At the r2SCAN level, an O atom (bonded to 2 In, 1 Ga and 1 Zn; 3.61 Å from the defect) at interstitial H (charge -1; as a hydroxyl; nearest metals Ga at 2.2 Å, In at 2.5 Å, Zn at 2.6 Å, Ga at 2.7 Å and Ga at 2.8 Å) in amorphous InGaZnO4 (cooled at 3 K/ps) (remark: not checked against measurements; a learned potential made the glass; it may ionize in a larger cell; metals trap two of the electrons, and in HSE06 such forms are almost never as stable as charge +1; includes a lasting rearrangement of the glass; without the cell's charged background, about 0.2 eV higher per unit of positive charge; with the core hole its sign may differ) shows an initial-state chemical shift of the O 1s binding energy from its mean in the defect-free film of -0.06 eV and an initial-state O 1s core-level binding energy shift relative to the same atom in the defect-free structure of -0.20 eV.
At the PBEsol ΔSCF on r²SCAN+rVV10 geometries level, an O atom (in a molecule with no bond to the surface; bonded to C; accepting 2 H bonds from O) of intact adsorbed EtCOOH on hydroxylated α-cristobalite SiO2(101) (single silanols, 4.9 OH/nm²) (areal coverage of 0.61 per square nanometer) (remark: its lab check passed, but had no case like this) shows an O 1s core-level binding energy (CLBE, from the surface's pre-adsorption vacuum level, aligned to one measured peak) of 538.03 eV and an O 1s core-level shift with respect to the substrate line of 0.09 eV.